Q: What does RPBE//r2SCAN+rVV10 give for the removal of one surface atom as SiI2(g) on Si(111) with top-site H termination (one H per top Si atom) and 7.8 I per nm² substituted for H (1.15 nm² slab cell) (remark: not checked against measurements; an upper bound)?
A: The removal energy at the easiest site found, with any ligands taken from the surface is 2.51 eV.

Q: What does RPBE//r2SCAN+rVV10 give for the removal of one surface atom as NF3(g) on TiN(100) surface carrying 16.8 adsorbed fluorine atoms per nm², with no adsorbates beforehand (0.71 nm² slab cell) (remark: not checked against measurements; a rebuilt layer, which a real surface needn't reach; an upper bound; the slab may be too thin)?
A: The removal energy at the easiest site found, with any ligands taken from the surface is 12.97 eV.

Q: What does rev-vdW-DF2//r2SCAN+rVV10 give for the removal of one surface atom as HfF4(g) on a-HfO2, initial OH density 6.7 nm⁻², OH → F exchange 6.7 nm⁻² (1.20 nm² slab cell) (remark: not checked against measurements; a rebuilt layer, which a real surface needn't reach; an upper bound; one patch of a glass that a learned potential made)?
A: The removal energy at the easiest site found, with any ligands taken from the surface is 5.33 eV.

Q: What does HSE06//r2SCAN+rVV10 give for the removal of one surface atom as ZnBr2(g) on HBr-adsorbed a-InGaZnO4 (7.7 HBr/nm², initially bare surface) (1.16 nm² slab cell) (remark: not checked against measurements; a rebuilt layer, which a real surface needn't reach; an upper bound; one patch of a glass that a learned potential made)?
A: The removal energy at the easiest site found, with any ligands taken from the surface is 1.20 eV.